Simulation summary

C16H16BrNO (P21)
functional: r2SCAN+rVV10 shifted to the HSE06 gap
refractive index in the long-wavelength limit: 1.78
ε_inf: 3.17
589 nm refractive index: 1.83
zero-frequency electronic birefringence Δn(0): 0.177
birefringence Δn at 589 nm: 0.211
reciprocal dispersive power: 22

Ni3SiZr2 (P63/mmc)
functional: r2SCAN
unscreened Drude plasma frequency ħω_p: 2.65 eV
smallest eigenvalue of the unscreened plasma frequency tensor: 2.57 eV
lowest bulk plasmon energy: 17.50 eV
solar absorptance of an opaque sample: 40 %
daylight transmission at 10 nm thickness: 19 %
spectral width of the indefinite-permittivity range: 0.00 eV

MgPtZr (Pnma)
functional: r2SCAN
CIE L*: 80
CIELAB a* (+ red, − green): 0.00
CIELAB b*: 6
metric chroma C*_ab: 6

CaCdF8NaY (I-4m2)
functional: r2SCAN
mean Bader basin volume V_Bader of Na: 7.9 Å³
mean Bader basin volume V_Bader of Ca: 11.3 Å³
mean Bader basin volume V_Bader of Y: 11.9 Å³
mean Bader basin volume V_Bader of Cd: 13.7 Å³
mean Bader basin volume V_Bader of F: 14.1 Å³

Na4Mn2(P2O7)F6 (P2/c)
functional: r2SCAN+U
mean Bader basin volume V_Bader of Na: 8.6 Å³
mean Bader basin volume V_Bader of Mn: 7.7 Å³
mean Bader basin volume V_Bader of P: 2.8 Å³
mean Bader basin volume V_Bader of O: 15.5 Å³
mean Bader basin volume V_Bader of F: 15.2 Å³

Rb3Ca2H4F3 (Immm)
functional: r2SCAN
4p-projected electron count per Rb site in the occupied bands: 6.0
centre of gravity of the occupied Rb 4p states with respect to the top of the valence band: -10.06 eV
1s-projected electron count per H site in the occupied bands: 1.6
centre of gravity of the occupied H 1s states with respect to the top of the valence band: -0.52 eV
2p-projected electron count per F site in the occupied bands: 5.8
centre of gravity of the occupied F 2p states with respect to the top of the valence band: -3.91 eV

C9H9ClO3 (P21)
functional: r2SCAN+rVV10
conduction-band density-of-states effective mass: 8.5 m_0
N_c at 300 K: 6.3e+20 per cm³
E_CB2 − E_CB1: 0.12 eV
effective mass (holes): 3.3 m_0
valence-band density-of-states effective mass: 3.3 m_0
effective density of states in the valence band at 300 K: 1.5e+20 per cm³

Ga6Zn7 (R-3m)
functional: r2SCAN
Zn–Zn nearest-neighbor distance: 2.54 Å
Ga–Ga nearest-neighbor distance: 2.62 Å
Zn–Ga nearest-neighbor distance: 2.77 Å

Cs2F6Os (I4/mmm)
functional: r2SCAN
electric field gradient V_zz at Cs: -0.74 ×10²¹ V/m²
Cs quadrupolar asymmetry parameter η_Q: 0.00
magnitude of C_Q(Cs): 0.062 MHz
highest NQR transition frequency for Cs: 0.013 MHz

D023 Ag3Mg
functional: r2SCAN
real dielectric function ε_1(633 nm): -17
imaginary part of the dielectric function at 633 nm: 2.1

N6Sc2TaZr3 (C2/m)
functional: r2SCAN
Fermi-level density of states g(E_F) in the presence of SOC: 0.26 per eV per atom
cohesive energy including spin-orbit coupling: 7.00 eV/atom

Ag3Pd3Se8 (R-3m)
functional: r2SCAN
ħω_p: 2.59 eV
root mean square (RMS) electron velocity on the Fermi surface: 2.93 ×10⁵ m/s
ρ_0 × λ: 25.7 ×10⁻¹⁶ Ω m²
lowest plasma frequency ω_p: 2.54 eV
maximum plasma frequency: 2.68 eV
ρλ product along the best axis: 23.8 ×10⁻¹⁶ Ω m²

C10H12O3N2 (P1)
functional: r2SCAN+rVV10
2p-projected electron count per C site in the occupied bands: 2.7
centre of gravity of the occupied C 2p states with respect to the top of the valence band: -4.17 eV
1s-projected electron count per H site in the occupied bands: 0.7
centre of gravity of the occupied H 1s states with respect to the top of the valence band: -5.12 eV
2p-projected electron count per O site in the occupied bands: 4.5
centre of gravity of the occupied O 2p states with respect to the top of the valence band: -3.27 eV

B2MnO6Sr2 (R-3m)
functional: r2SCAN+U shifted to the HSE06 gap
refractive index in the long-wavelength limit: 1.77
ε_inf: 3.12
589 nm refractive index: 1.79
zero-frequency electronic birefringence Δn(0): 0.067
birefringence Δn at 589 nm: 0.071
reciprocal dispersive power: 52

Mn2TaTi2 (Cmcm)
functional: r2SCAN
Ti–Mn nearest-neighbor distance: 2.47 Å
Ta–Mn nearest-neighbor distance: 2.54 Å

CuLa2Pd2 (C2/m)
functional: r2SCAN
ρλ figure of merit along the worst transport axis: 34.5 ×10⁻¹⁶ Ω m²